DFT results

DFT (PBEsol) predicts that Ca2Ir5B4 in Fmmm has an electronic DOS in a window of about ±0.4 eV centered on the Fermi energy of 0.338 states/eV per atom.

HSE06 hybrid DFT predicts that Au substituting for Cd in Cs4CdZnPb2 in C2/m (1 in 4) has an energy of substitution of 0.10 eV.

TM gives NbRh in P4/mmm an electronic DOS in a window of about ±0.4 eV centered on the Fermi energy of 0.856 states/eV per atom.

r2SCAN+rVV10 gives a Fe4CoAl(101) slab in P4/mmm (slab thickness = 10.7 Å) a computed energy band gap of 0.00 eV.

vdW-DF-cx gives a VCo5(010) slab in Cmmm (slab thickness = 10.5 Å) (remark: doubtful) an electronic DOS in a window of about ±0.2 eV centered on the Fermi energy of 1.318 states/eV per atom, a spin polarization around the Fermi energy of -44.29 % and a maximum local spin moment of 1.096 Bohr magnetons.

r2SCAN meta-GGA predicts that a neutral Mn-on-Pt antisite (next to 2 Mn and 10 Pt) in MnPt8 in I4/mmm (27-atom cell, Pt-rich) has a formation enthalpy of 0.51 eV.

BEEF-vdW gives V3Mo4 in I4/mmm an electronic DOS in a window of about ±0.2 eV centered on the Fermi energy of 0.608 states/eV per atom.

r2SCAN+rVV10 gives Nb_V in Ta2V3Co in R-3m (1 in every 12 substituted) an energy of substitution of 0.73 eV.